{"compound": "TiN thermal ALD with alternating TiF4 and (CH3)2NNH2 pulses, TiF4 first, on TiN(100) with mixed N–Ti termination", "system": "doses: 10 Pa for 2 s then 100 Pa for 10 s, with 5 s purges", "method": "a mean-field microkinetic model on r2SCAN+rVV10//rev-vdW-DF2 (worse than guessing on published processes)", "remark": "this model missed its lab check; the model lacks some of a nitride's states, so a lack of growth may be false; no growth of TiN; that may be false, as this functional puts deposition too far uphill", "net N GPC at 400 °C [atoms/nm²]": 0.00, "net Ti GPC at 400 °C [atoms/nm²]": 0.00}